DFT-r2SCAN gives BaMg2SeS2 in Immm (+1.5% uniaxial strain along [001]) a V/N of 24 A^3/atom.

DFT-r2SCAN gives ordered Mg0.5Cd0.5Se in P-4m2, No. 115 (ε_biax = -0.75% in the (100) plane) a V/N of 27 A^3/atom.

r²SCAN-L predicts that PbK2Se2O8 in R-3m, No. 166 has a V/N of 15 A^3/atom.

DFT-HSE06 predicts that ZnCd2PbSe4 in Pm, No. 6 has a V/N of 29 A^3/atom.

PET-OMAD-S (machine-learned potential) predicts that AgSnSr2N in P4/mmm, No. 123 has a V/N of 24 A^3/atom.

N12 gives Sc3InGa2N6 in Pmmm a V/N of 11 A^3/atom.

vdW-DF2 predicts that InCu5P in P4/mmm, No. 123 has a V/N of 16 A^3/atom.

DFT-PBEsol predicts that copper tantalum selenide in P-43m, No. 215 has a V/N of 21 A^3/atom.

vdW-DF gives Sc2CS in R3m, No. 160 (ε_biax = +1% in the (0001) plane) a V/N of 16 A^3/atom.

HSE06+D3 gives ordered Sr0.5Ca0.5I2 in P2/m, No. 10 (ε_biax = -1% in the (100) plane) a V/N of 44 A^3/atom.

WC predicts that half-Heusler SnPtZr (-3% uniaxial deformation along [001]) has a V/N of 21 A^3/atom.

DFT (LDA) gives LiCa2PO in P4/mmm a V/N of 16 A^3/atom.

r²SCAN+D3(BJ) gives Pt3TeSSe4 in P3m1, No. 156 (ε_biax = -1% in the (0001) plane) a V/N of 21 A^3/atom.

DFT-r2SCAN gives ZrNb2WP4 in Pmm2 a V/N of 16 A^3/atom.

N12 gives In3Al2P2Sb3 in R3m a V/N of 28 A^3/atom.

DFT-PBEsol gives Be2Hg4Se5Te in P3m1 a V/N of 25 A^3/atom.